Crystal; Symmetry; System; Theory; Remark; Result
ZB GaAs; -; complex of an As antisite on the Ga site and an interstitial H atom, charge +1, C3v symmetry, local vibrational mode: the highest of 2, mainly a stretch of As-H; r²SCAN; -; "fraction of the mode's kinetic energy localized on the defect's H atom 0.99; angular deviation from ⟨111⟩ of the motion of the hydrogen atom in the defect 0 °"
hexagonal GaN; -; complex of Li incorporated on the Ga sublattice and Mn incorporated on the Ga sublattice, charge -1, Cs symmetry, local vibrational mode: the 7th highest of 7, in a phonon gap; r²SCAN; -; "fraction of the mode's kinetic energy localized on the defect's Li atom 0.82; angle between the c axis and the displacement of the defect Li atom 64 °"
zinc blende InP; F-43m, cubic; complex of Be incorporated on the In sublattice and Mg incorporated on the In sublattice, charge 0, Cs symmetry, local vibrational mode: the 10th highest of 11 found about its light atoms, in a phonon gap; r²SCAN; "the defect has a further local mode, which wasn't calculated; further local modes may be missing"; "lower of the kinetic energy distribution (KED) fractions for the 2 phosphorus atoms 2.47 Å from the defect's magnesium 0.04; fraction of the mode's kinetic energy on a nearby In atom (4th largest contribution among 4 such atoms) 0.02; angular deviation from ⟨111⟩ of the motion of the magnesium atom in the defect 23 °"
α-quartz GeO2; -; complex of P incorporated on the Ge sublattice and the Ge vacancy, charge -1, C1 symmetry, local vibrational mode: the 6th highest of 6 found about its light atoms, mostly of atoms other than the defect's P and O, in a phonon gap; r²SCAN; further local modes may be missing; "squared amplitude of the normalised mass-weighted eigenvector on one O atom at a distance of 1.59 Å from the defect P 0.30; squared amplitude of the normalised mass-weighted eigenvector on one O atom at a distance of 1.56 Å from the defect P 0.26; fraction of the mode's kinetic energy on a nearby Ge atom 0.08; fraction of the mode's kinetic energy localized on the defect's P atom 0.08; squared amplitude of the normalised mass-weighted eigenvector on one O atom at a distance of 1.46 Å from the defect P 0.04; squared amplitude of the normalised mass-weighted eigenvector on one O atom at a distance of 1.60 Å from the defect P 0.04"
wurtzite AlN; P63mc; interstitial Al, charge +3, Cs symmetry, local vibrational mode: the 2nd highest of 2, mostly of atoms other than the defect's Al, in a phonon gap; r²SCAN; -; "fractional contribution to the kinetic energy of the mode from one aluminum atom located 2.44 Å from the defect aluminum 0.10; fraction of the mode's kinetic energy on a nearby Al atom 0.09; fraction of the mode's kinetic energy localized on the defect's Al atom 0.09; normalised kinetic energy distribution (KED) weight of the N atom contributing more to the mode out of 2 nearby 0.09; modal KE fraction (nearby N, lower value of 2) 0.06; squared amplitude of the normalised mass-weighted eigenvector on one N atom at a distance of 2.14 Å from the defect Al 0.04"
3C-SiC; -; complex of a C antisite on the Si site and P incorporated on the Si sublattice, 3C polytype, charge +1, Cs symmetry, local vibrational mode: the 5th highest of 6, mostly of atoms other than the defect's C and P, in a phonon gap; r²SCAN; -; "mode KE fraction on C at 1.67 Å from the defect C (maximum over 2 such atoms) 0.31; fraction of the mode's kinetic energy on a C atom 1.67 Å from the defect C (smaller fraction of 2 such atoms) 0.15; kinetic energy fraction of the mode localized on the larger contributor of the 2 C neighbors at 1.81 Å from the defect P 0.08; fraction of the mode's kinetic energy localized on the defect's C atom 0.07; lower of the kinetic energy distribution (KED) fractions for the 2 carbon atoms 1.81 Å from the defect's phosphorus 0.07; fraction of the mode's kinetic energy on one C atom 1.72 Å from the defect C atom 0.07"
zinc-blende AlAs; F-43m; C on As's site next to Si on Al's site, charge 0, C3v symmetry, local vibrational mode: the highest of 5 found about its light atoms, mainly a stretch of Si-C; r²SCAN; further local modes may be missing; "fraction of the mode's kinetic energy localized on the defect's C atom 0.82; fraction of the mode's kinetic energy localized on the defect's Si atom 0.15; angular deviation from ⟨111⟩ of the motion of the carbon atom in the defect 0 °"